Within PBE, GdCl3 (space group P63/m) is found to have a max. atomic moment of 6.92 μ_B, a magnetic polarization J of 0.00 T and a magnetic energy difference ΔE = E_other − E_FM (lowest-energy other order) of -1 meV per magnetic atom. Measurements on it find a saturation magnetisation of 0.845 T (maximum (low-temperature limit) value).
FeAlN2F6 (space group Ima2) was studied in r²SCAN+U, where its max. atomic moment equals 4.11 μ_B, its magnetic polarization J equals 0.00 T and its magnetic energy difference ΔE = E_other − E_FM (lowest-energy other order) equals -41 meV per magnetic atom.
monoclinic RuCoLi4O6 (space group C2) was studied in r²SCAN, where its max. atomic moment equals 1.54 μ_B, its magnetic polarization J equals 0.00 T and its magnetic energy difference ΔE = E_other − E_FM (lowest-energy other order) equals -3 meV per magnetic atom.
Am2O2(CN2) (space group P-3m1) was studied in r²SCAN, where its max. atomic moment equals 5.39 μ_B, its magnetic polarization J equals 0.00 T and its magnetic energy difference ΔE = E_other − E_FM (lowest-energy other order) equals -10 meV per magnetic atom.
Within r²SCAN+rVV10, tetragonal cobalt diiodide (CoI2) (space group I-42d) is found to have a max. atomic moment of 2.39 μ_B, a magnetic polarization J of 0.00 T and a magnetic energy difference ΔE = E_other − E_FM (lowest-energy other order) of -55.3 meV per magnetic atom.
monoclinic Cu2Co15Y2 (space group C2/m) was studied in r²SCAN, where its max. atomic moment equals 1.94 μ_B, its magnetic polarization J equals 1.22 T, its magnitude of the spin polarisation P at the Fermi energy equals 59 % and its magnetic energy difference ΔE = E_other − E_FM (lowest-energy other order) equals 89 meV per magnetic atom.
hexagonal RuCoBa2O6 (space group P6_3mc) was studied in r²SCAN, where its max. atomic moment equals 1.44 μ_B, its magnetic polarization J equals 0.00 T and its magnetic energy difference ΔE = E_other − E_FM (lowest-energy other order) equals -7 meV per magnetic atom.
orthorhombic W2HI5 (space group Amm2) was studied in r²SCAN+U+rVV10, where its max. atomic moment equals 1.09 μ_B, its magnetic polarization J equals 0.00 T and its magnetic energy difference ΔE = E_other − E_FM (lowest-energy other order) equals -444 meV per magnetic atom.
Within r²SCAN, hexagonal MnTlSe2 (space group P6_3/mmc) is found to have a max. atomic moment of 4.02 μ_B, a magnetic polarization J of 0.49 T, a magnitude of the spin polarisation P at the Fermi energy of 92 % and a magnetic energy difference ΔE = E_other − E_FM (lowest-energy other order) of 72.9 meV per magnetic atom.
Within r²SCAN, hexagonal Cd2La (space group P6/mmm) is found to have a max. atomic moment of 0.15 μ_B, a magnetic polarization J of 0.04 T, a magnitude of the spin polarisation P at the Fermi energy of 0.0 % and a magnetic energy difference ΔE = E_other − E_FM (lowest-energy other order) of 3 meV per magnetic atom.
Within r²SCAN+U, trigonal CrFeSeO6 (space group P312) is found to have a max. atomic moment of 4.04 μ_B, a magnetic polarization J of 0.26 T and a magnetic energy difference ΔE = E_other − E_FM (lowest-energy other order) of -82.4 meV per magnetic atom.
Within r²SCAN+rVV10, orthorhombic ytterbium(III) oxide (Yb2O3) (space group Pmma) is found to have a max. atomic moment of 0.91 μ_B, a magnetic polarization J of 0.00 T and a magnetic energy difference ΔE = E_other − E_FM (lowest-energy other order) of -2 meV per magnetic atom. In experiments on Yb2O3 (Ia-3), the ordered moment is 1.05 μB (for Yb, 1.25 K, site I).
Within r²SCAN+U, orthorhombic Co2BaO4 (space group Imm2) is found to have a max. atomic moment of 2.72 μ_B, a magnetic polarization J of 0.00 T and a magnetic energy difference ΔE = E_other − E_FM (lowest-energy other order) of -233 meV per magnetic atom.
Na3Ni10O20 (space group P2/m) was studied in r²SCAN+rVV10 (remark: the magnetic order is undecided), where its max. atomic moment equals 0.80 μ_B, its magnetic polarization J equals 0.00 T and its magnetic energy difference ΔE = E_other − E_FM (lowest-energy other order) equals -1 meV per magnetic atom.
Within r²SCAN, Gd2Pd2Tl (space group P4/mbm) is found to have a max. atomic moment of 7.07 μ_B, a magnetic polarization J of 0.00 T, a magnitude of the spin polarisation P at the Fermi energy of 0.0 % and a magnetic energy difference ΔE = E_other − E_FM (lowest-energy other order) of -7 meV per magnetic atom.
tetragonal MnLiSb (space group P4/nmm) was studied in r²SCAN+rVV10, where its max. atomic moment equals 4.24 μ_B, its magnetic polarization J equals 0.00 T, its magnitude of the spin polarisation P at the Fermi energy equals 0.0 % and its magnetic energy difference ΔE = E_other − E_FM (lowest-energy other order) equals -183 meV per magnetic atom.